DFT results

TaSi2C3 in P3m1; MACE-MPA-0 (machine-learned potential); lowest optical phonon at the zone centre (negative if imaginary): 112.6 cm⁻¹
triclinic CuC$_{2}$N$_{2}$S$_{2}$ in P$\bar{1}$, triclinic; rVV10 (remark: not the ground state); lowest optical phonon at the zone centre (negative if imaginary): 62.13 cm⁻¹
orthorhombic CN in Pnnm, orthorhombic; B3LYP; lowest optical phonon at the zone centre (negative if imaginary): 287.7 cm⁻¹
Sr2Sc3InO8 in Cm, +2.25% biaxial strain in the (100) plane; r2SCAN; lowest optical phonon at the zone centre (negative if imaginary): 79.64 cm⁻¹